Simulation summary

- In2Ta3Cl9 (space group C2/m, monoclinic): r2SCAN+rVV10 electron m* at 13° relative to the a–b plane normal 3.2 m_0, electron m* (∥ b) 4.3 m_0, me* at 13° from a 5.3 m_0
- NaEuB12 (space group Fm-3m, cubic): DFT-r2SCAN interband contribution to ε2 at 3 eV 5.7, interband contribution to ε2 at 5 eV 6.7